First-principles data

| compound | space group | theory | result |
|---|---|---|---|
| orthorhombic CuPtFe2 | Cmmm, No. 65 | r2SCAN meta-GGA | average Fe Bader charge 0.53 e; average Pt Bader charge -0.97 e; average Cu Bader charge -0.09 e |
| Au | R-3m | r2SCAN meta-GGA | average Au Bader charge 0.00 e |
| orthorhombic Cs8As2Se | Immm, No. 71 | r²SCAN+rVV10 | average Cs Bader charge 0.65 e; average As Bader charge -1.86 e; average Se Bader charge -1.48 e |
| orthorhombic MoNbGe | Pnma, No. 62 | r2SCAN meta-GGA | average Nb Bader charge 0.94 e; average Mo Bader charge 0.09 e; average Ge Bader charge -1.03 e |
| orthorhombic PbBaSi2O6 | Cmcm, No. 63 | r2SCAN meta-GGA | average Ba Bader charge 1.67 e; average Pb Bader charge 1.38 e; average Si Bader charge 3.33 e; average O Bader charge -1.62 e |
| orthorhombic RuDyB2 | Pnma, No. 62 | r2SCAN meta-GGA | average Dy Bader charge 1.56 e; average Ru Bader charge -0.38 e; average B Bader charge -0.59 e |
| tetragonal Ga3Au4AgSr2 | P-4m2, No. 115 | r2SCAN meta-GGA | average Sr Bader charge 1.46 e; average Ag Bader charge -0.11 e; average Au Bader charge -0.96 e; average Ga Bader charge 0.34 e |
| monoclinic Zr2ScSr3As6 | C2/m, No. 12 | r²SCAN+rVV10 | average Sr Bader charge 1.39 e; average Sc Bader charge 1.68 e; average Zr Bader charge 1.83 e; average As Bader charge -1.59 e |